Calculated properties

Calculations on a Ga atom (bonded to 4 O; 3.67 Å from the defect) at an O vacancy (charge +2; the missing O was bonded to 1 Ga and 3 Zn; nearest metals Zn at 2.1 Å, Zn at 2.4 Å, Ga at 2.5 Å, Ga at 2.9 Å and Zn at 3.2 Å) in a-InGaZnO (In:Ga:Zn = 1:3:6) with DFT-r2SCAN (remark: such values missed their lab check; a learned potential made the glass; the structure isn't a minimum in HSE06; includes a lasting rearrangement of the glass) yield a nuclear quadrupole coupling constant C_Q of ⁷¹Ga of -21.1 MHz and a quadrupolar asymmetry parameter ηQ of 0.74. Calculations on an H atom (neighbours Ga at 1.58 Å (which has 3 O), Ga at 1.86 Å (4 O); nearest O at 2.42 and 2.44 Å) at interstitial H (charge -1; as H on metal; nearest metals Ga at 1.6 Å, Ga at 1.9 Å, Ga at 2.6 Å, Zn at 2.7 Å and Zn at 3.2 Å) in amorphous Ga-Zn oxide (Ga:Zn = 2:1) with DFT-r2SCAN (remark: such values missed their lab check, which had only other elements; a learned potential made the glass; usually not the lowest form at this charge) yield an electric quadrupole coupling constant C_Q of the ²H nucleus of 0.085 MHz and a quadrupolar asymmetry parameter ηQ of 0.25. Calculations on B trapped at a vacancy of Si in TiSi2 (Fddd) (B next to 3 Si and 3 Ti) with RPBE on rescaled r2SCAN geometries (remark: not checked against measurements) yield a vacancy trapping energy of interstitial boron neglecting zero-point energy (positive when trapping is favorable) of 1.20 eV and a zero-point-corrected vacancy binding energy E_bind of interstitial B (ZPE from r2SCAN, positive when binding is favorable) of 1.22 eV. Calculations on O vacancy near the amorphous Al2O3/amorphous SiO2 interface (site with 1 Al and 1 Si neighbors in amorphous SiO2, 1.4 Å away from interface 2) with DFT-HSE06 (remark: one site in one model) yield a spin-only total magnetic moment of the supercell, charge state 0 of 0.00 Bohr magnetons and a d_min(Si-Al) across the vacancy, q = 0 of 2.48 angstrom. Calculations on the gas-phase dissociative ionization e⁻ + Hf(NMe2)(OH)2 → Hf(OH)2 + NMe2⁺ + 2 e⁻ with B2GP-PLYP-D3(BJ)//ωB97X-D3(BJ) (remark: not checked against measurements; a ground state's spin is unsure; the ion is taken intact, though it has a lower isomer) yield a thermodynamic threshold energy at 0 K of 12.65 eV. Calculations on the gas-phase reaction Hf(NMe2)3(OSiMe3) → Hf(NMe2)3 + OSiMe3 with CCSD(T)//PBE0-D3(BJ) (remark: not checked against measurements) yield a bond-breaking enthalpy at 298 K of 600.0 kJ mol⁻¹. With PBE0-D3(BJ)/SMD//B3LYP-D4, we obtain for Si–O bond cleavage in Si(OSiH3)2(OH)-OSiH3 (SiO2 cluster model) by HF with acetic acid in aqueous solution (3 additional explicit water molecules, 1 M preassociated etchant, associative pathway) (remark: this method missed its lab check) a Gibbs free energy barrier at 25 °C (largest rise from the reactants or any preceding minimum) of 54.5 kJ mol⁻¹ and a decadic logarithm of the Eyring–Polanyi rate per bond in s⁻¹ at 25 °C with the pre-formed etchant complex at 1 mol dm⁻³ of 3.2. With r2SCAN ΔSCF on HSE06 geometries, we obtain for a Zn atom (bonded to 3 O at 1.86 to 1.94 Å; 3.4 Å from the defect's centre; 1.8 Å into the amorphous InGaZn4O7 from the interface) at an O vacancy with 2 N in place of 2 O beside it (charge +2; 1.2 Å into the amorphous Al2O3 from the interface) in a stack of non-crystalline Al2O3 layer over a non-crystalline InGaZn4O7 underlayer (remark: atoms' shifts narrowly missed their lab check; one small model of the interface; includes a wider rearrangement of the stack) an EB − ⟨EB⟩ for Zn 2p (average taken inside the amorphous InGaZn4O7 without the defect) of 0.76 eV.